First-principles data

DFT-LDA gives Sr2MnReSi2 (P-4m2) a density of states within about 0.4 eV of the Fermi level of 0.809 states/eV per atom, a spin polarisation near the Fermi level of -1.03 % and a largest spin moment on one atom of 2.501 μB.

DFT-LDA predicts that a neutral tungsten-on-molybdenum antisite in Zr2WMo3 (No. 166) (24-atom supercell) has a density of states within about 0.4 eV of the Fermi level of 0.609 states/eV per atom.

GGA-PBEsol gives Cd substituting for Si in fluorite-type CoSi2 (Fm-3m) (12.5% Cd) a density of states within about 0.4 eV of the Fermi level of 0.469 states/eV per atom.

GGA-PBEsol predicts that RuPtO4 (No. 14) has a density of states within about 0.4 eV of the Fermi level of 0.479 states/eV per atom.

r2SCAN+SOC gives Bi substituting for P (site 4 of 8) in Ta3Nb5P8 (Cm) (1 in 16) a density of states within about 0.4 eV of the Fermi level of 0.217 states/eV per atom.

r²SCAN gives Sr3Zn2Sn2 (No. 71) a density of states within about 0.4 eV of the Fermi level of 0.439 states/eV per atom.

SCAN predicts that Y4CS2 (Cmmm) has a density of states within about 0.4 eV of the Fermi level of 0.462 states/eV per atom.

TPSS gives Hf3ZrTaS10 (No. 156) a density of states within about 0.4 eV of the Fermi level of 0.222 states/eV per atom.

TM predicts that LiTiPtGa (No. 129) has a density of states within about 0.4 eV of the Fermi level of 0.444 states/eV per atom.

DFT-LDA predicts that nitrogen-site carbon (site 3 of 3) in WMo4N5 (No. 187) (1 out of 20) has a density of states within about 0.4 eV of the Fermi level of 0.539 states/eV per atom.

GGA-PBEsol predicts that the neutral hydrogen interstitial in Zr3AlO (No. 63) (30-atom supercell) has a density of states within about 0.4 eV of the Fermi level of 0.585 states/eV per atom.

vdW-DF-C09 gives a neutral Rh-on-W antisite (site 2 of 2) in WIr2Rh (Amm2) (32-atom cell) a density of states within about 0.4 eV of the Fermi level of 0.764 states/eV per atom.

r²SCAN gives SrRhSn (No. 129) a density of states within about 0.4 eV of the Fermi level of 0.712 states/eV per atom.

HSE predicts that platinum-site antimony in FeSi-type PtAl (1 out of 16) has a density of states within about 0.4 eV of the Fermi level of 0.196 states/eV per atom.

r2SCAN+rVV10 gives hafnium-site antimony in Hf2S (No. 194) (1 out of 16) a density of states within about 0.4 eV of the Fermi level of 0.439 states/eV per atom.

GGA-PBEsol predicts that strontium-site rhenium in infinite-layer SrCuO2 (No. 123) (1 out of 8) has a density of states within about 0.4 eV of the Fermi level of 0.213 states/eV per atom and a spin polarisation near the Fermi level of -14.55 %.

GGA-PBEsol gives osmium-site iridium in UOs3B2 (No. 191) (11.1% Ir doping) a density of states within about 0.4 eV of the Fermi level of 0.773 states/eV per atom, a spin polarisation near the Fermi level of 27.73 %, a net spin moment of the cell of 3.526 μB and a largest spin moment on one atom of 1.206 μB.

optB88-vdW predicts that NbIr (No. 123) has a density of states within about 0.4 eV of the Fermi level of 0.859 states/eV per atom.

HSE predicts that Sb substituting for Mo in SrMoF6 (R-3) (1 in 4) has a density of states within about 0.4 eV of the Fermi level of 0.001 states/eV per atom, a net spin moment of the cell of 7 μB and a largest spin moment on one atom of 1.286 μB.

optB86b-vdW gives VWSn (No. 139) a density of states within about 0.4 eV of the Fermi level of 0.851 states/eV per atom.

DFT-LDA gives In2GaTe3 (No. 12) a density of states within about 0.4 eV of the Fermi level of 0.431 states/eV per atom.

GGA-PBEsol gives tantalum-site vanadium in L21 TaCo2Al (1 out of 8) a density of states within about 0.4 eV of the Fermi level of 0.576 states/eV per atom, a spin polarisation near the Fermi level of 3.47 %, a net spin moment of the cell of 15.56 μB and a largest spin moment on one atom of 0.983 μB.

GGA-PBEsol predicts that a neutral vacancy on the zinc sublattice (site 2 of 4) in IrCoZn6 (No. 25) (32-atom supercell) has a density of states within about 0.4 eV of the Fermi level of 0.430 states/eV per atom.

HSE12s gives Pb substituting for Sb in Hf6IrSb2 (P31m) (1 in 6) a density of states within about 0.4 eV of the Fermi level of 0.512 states/eV per atom.

r²SCAN gives tungsten-site strontium in W2B (No. 140) (1 out of 16) a density of states within about 0.4 eV of the Fermi level of 0.477 states/eV per atom.

r²SCAN gives selenium-site phosphorus in CaLaSe2 (No. 141) (1 out of 16) a density of states within about 0.4 eV of the Fermi level of 0.373 states/eV per atom.

r²SCAN predicts that manganese-site iron (site 2 of 4) in Nb3WMn8 (No. 156) (1 out of 24) (remark: doubtful) has a density of states within about 0.4 eV of the Fermi level of 0.956 states/eV per atom, a spin polarisation near the Fermi level of 1.34 %, a net spin moment of the cell of 28.9 μB and a largest spin moment on one atom of 2.781 μB.

SOGGA gives titanium-site cadmium in TiPd2 (No. 139) (11.1% Cd doping) a density of states within about 0.4 eV of the Fermi level of 0.626 states/eV per atom.

GGA-PBEsol predicts that scandium-site magnesium in ScNb2Al (No. 123) (1 out of 8) has a density of states within about 0.4 eV of the Fermi level of 0.841 states/eV per atom.

GGA-PBEsol predicts that oxygen-site phosphorus in Hf6O (No. 12) (1 out of 4) has a density of states within about 0.4 eV of the Fermi level of 0.687 states/eV per atom.

GGA-PBEsol predicts that Co4PtNi (P6/mmm) has a density of states within about 0.4 eV of the Fermi level of 1.082 states/eV per atom, a spin polarisation near the Fermi level of -69.15 % and a largest spin moment on one atom of 1.802 μB.

HSE predicts that Ge substituting for Ga in Ti4AuGaC2 (P-6m2) (1 in 4) has a density of states within about 0.4 eV of the Fermi level of 0.419 states/eV per atom.